h-BN, -2.4% uniaxial strain along [11-20] by GFN1-xTB (tight binding) => lowest optical phonon at the zone centre (negative if imaginary) 17.33 cm⁻¹
ScGaAlN3 (Cc) by SevenNet-0+D3(BJ) (machine-learned potential) => lowest optical phonon at the zone centre (negative if imaginary) 158.7 cm⁻¹
Bi2Te3, ultrathin sheet, +1% biaxial strain in its plane by PBEsol => lowest optical phonon at the zone centre (negative if imaginary) 38.31 cm⁻¹
Si2N2O (Cmc21) by PET-OMAD-S+D3(BJ) (machine-learned potential) => lowest optical phonon at the zone centre (negative if imaginary) 173.9 cm⁻¹
WO3 (Cmcm), -1% uniaxial strain along [100] by PBE => lowest optical phonon at the zone centre (negative if imaginary) 67.32 cm⁻¹
InGaN2 (P3m1), -4.5% uniaxial strain along [1-100], other dimensions held by MACE-MPA-0 (machine-learned potential) => lowest optical phonon at the zone centre (negative if imaginary) 99.45 cm⁻¹
CuPtSb (F-43m) by PBE => lowest optical phonon at the zone centre (negative if imaginary) 127.0 cm⁻¹
InGaSeTe (R3m), +3% biaxial strain in the (0001) plane, other dimensions held by PET-OMAD-S+D3(BJ) (machine-learned potential) => lowest optical phonon at the zone centre (negative if imaginary) 40.46 cm⁻¹
Mg2PCl (P-6m2) by r2SCAN => lowest optical phonon at the zone centre (negative if imaginary) 120.7 cm⁻¹
Hg2SSe (P3m1), +2% uniaxial strain along [0001] by r2SCAN => lowest optical phonon at the zone centre (negative if imaginary) 19.97 cm⁻¹
2H-GaP by LDA => lowest optical phonon at the zone centre (negative if imaginary) 74.04 cm⁻¹
HfVO4 (Pc) by SevenNet-0 (machine-learned potential) => lowest optical phonon at the zone centre (negative if imaginary) 56.98 cm⁻¹
PbAl2ZrO6 (P-3m1) by SevenNet-l3i5 (machine-learned potential) => lowest optical phonon at the zone centre (negative if imaginary) 52.75 cm⁻¹
InGaAlN3 (P3m1) by PET-MAD-S 1.6+D3(BJ) (machine-learned potential) => lowest optical phonon at the zone centre (negative if imaginary) 96.68 cm⁻¹
AgCuIn (I4mm) by MACE-MPA-0 (machine-learned potential) => lowest optical phonon at the zone centre (negative if imaginary) 100.7 cm⁻¹
α-GaF3 by PBE => lowest optical phonon at the zone centre (negative if imaginary) 119.2 cm⁻¹, mean electronic relative permittivity 2.307, long-wavelength refractive index (mean over directions) 1.519, birefringence (extraordinary less ordinary index) 0.009 [measured: refractive index = 1.457 (at 589 nm, only one index listed)]